Computed values

1. Nb3N2 (R-3c), neutral H interstitial, 40-atom cell, Nb-rich: OFR2 (remark: doubtful: it includes the strain energy of another functional's geometry) formation enthalpy 0.01 eV
2. Li2CdGe (Fm-3m), neutral Cd-on-Li antisite, 32-atom cell, from the pure elements: PBEsol (remark: doubtful) formation enthalpy 0.75 eV
3. Al3Cu2NiHf2Sc (#38), V_Sc^0 defect, 36-atom cell, from the pure elements: MS-B86bl (remark: doubtful: it includes the strain energy of another functional's geometry) formation enthalpy 3.76 eV
4. Al2Ga5N5P2 (#1), Ga_Al^0 defect (3-fold site), 28-atom cell, from the pure elements: r2SCAN formation enthalpy 1.53 eV
5. Ga2In6Te3Se5 (#156), V_Se^0 defect (site 4 of 5), 48-atom cell, from the pure elements: HSE06+D3(BJ) (remark: doubtful: it includes the strain energy of another functional's geometry) formation enthalpy 3.16 eV
6. NiSb2 (Pa-3), neutral Sb vacancy, 24-atom cell, Ni-rich: HSE06 (remark: doubtful: it includes the strain energy of another functional's geometry) formation enthalpy 1.89 eV
7. Hg3Cd4S6Se (#160), Se_S^0 defect (site 1 of 6), 42-atom cell, from the pure elements: BEEF-vdW (remark: doubtful: it includes the strain energy of another functional's geometry) formation enthalpy 0.30 eV
8. Sr2ZnNSb (P21/m), neutral Sb vacancy, 30-atom cell, from the pure elements: PBEsol formation enthalpy 3.16 eV
9. GaInMg2Ba (#107), Ba_Mg^0 defect, 25-atom cell, from the pure elements: SevenNet-0 (machine-learned potential) formation enthalpy 0.51 eV
10. GaCuMg4 (#15), Ga_Mg^0 defect (12-fold site), 24-atom cell, from the pure elements: HSE06 (remark: doubtful: it includes the strain energy of another functional's geometry) formation enthalpy -0.21 eV
11. FeSr2O3F (#107), V_F^0 defect, 28-atom cell, from the pure elements: r2SCAN+rVV10 (remark: doubtful: it includes the strain energy of another functional's geometry) formation enthalpy 6.34 eV
12. Cd5MgTe6 (#115), V_Cd^0 defect (site 2 of 3), 24-atom cell, from the pure elements: SevenNet-l3i5 (machine-learned potential) formation enthalpy 1.63 eV